First-principles data

amorphous Fe65Al20B15
functional: r2SCAN
remark: a learned potential made the glass
density: 6.32 g/cm³

amorphous Ta2O5, Cd on Ta's site, mean over sites, Fermi level at the valence band's top, against hcp Cd and bcc Ta
functional: r2SCAN
remark: the same calculation in HSE06 failed its lab check; a learned potential made the glass
formation energy (charge -1): 10.89 eV
formation energy (charge -2): 12.49 eV
formation energy (charge -3): 13.35 eV

non-crystalline Zr0.69Hf0.24Al0.07OxNy (N/(N+O) = 0.5)
functional: r2SCAN+rVV10
remark: a learned potential made the glass
harmonic heat capacity (500 K): 0.435 J/(g K)
harmonic heat capacity (600 K): 0.450 J/(g K)

non-crystalline As20Ge15Se45Te20
functional: r2SCAN+rVV10
remark: a learned potential made the glass; its conductivities tend to be high
Cahill-Pohl minimum thermal conductivity at 300 K: 0.25 W/(m K)
Cahill-Pohl minimum thermal conductivity at high temperature: 0.25 W/(m K)
longitudinal speed of sound: 2.13 km/s
transverse speed of sound: 1.15 km/s

non-crystalline Ti0.3333O0.6667, copper at an interstitial site (Cu(i)), mean over sites
functional: HSE06
remark: this method failed its lab check; a learned potential made the glass
transition level above valence band (+3/+2): 1.04 eV
transition level below conduction band (+3/+2): 3.20 eV
transition level above valence band (+2/+1): 2.54 eV
transition level below conduction band (+2/+1): 1.70 eV

non-crystalline Ta2O5-Ga2O3 (42 mol% Ga2O3, balance Ta2O5)
functional: r2SCAN+rVV10
remark: a learned potential made the glass
harmonic heat capacity (100 K): 0.147 J/(g K)
harmonic heat capacity (150 K): 0.215 J/(g K)
harmonic heat capacity (200 K): 0.268 J/(g K)
harmonic heat capacity (250 K): 0.308 J/(g K)
harmonic heat capacity (300 K): 0.338 J/(g K)
harmonic heat capacity (400 K): 0.379 J/(g K)

non-crystalline Al0.2857Mg0.1429O0.5714, carbon dopant on an oxygen site (C(O)), mean over sites
functional: HSE06
remark: this method missed its lab check; a learned potential made the glass; only 3 of 6 sites gave a value
vertical level above valence band (charge 0 to -1): 4.86 eV
vertical level below conduction band (charge 0 to -1): 0.33 eV

non-crystalline HfO2-SiO2-BaO-Al2O3 (14.4 mol% SiO2, 13.4 mol% BaO and 3.1 mol% Al2O3, balance HfO2)
functional: r2SCAN+rVV10
remark: a learned potential made the glass; this method failed its lab check; its conductivities tend to be low
Allen-Feldman thermal conductivity at 300 K: 0.658 W/(m K)
thermal diffusivity at 300 K: 0.293 mm²/s